Simulation summary

Formula	Symmetry	System	Method	Result
tetragonal CuMgMnGaO$_4$	I-4	-	HSEsol	formation energy -1.86 eV per atom
V5Os3B12	P-6m2	(10-18) surface	r2SCAN	surface energy 3.02 J/m²
monoclinic Mg$_3$BeO$_4$	Cm	-	HSE06	volume 8.8 Å³ per atom
triclinic IrTaNbO$_7$	P1	-	r²SCAN+rVV10	density 8.32 g/cm³; energy above competing phases 89 meV/atom; cohesive energy 6.59 eV/atom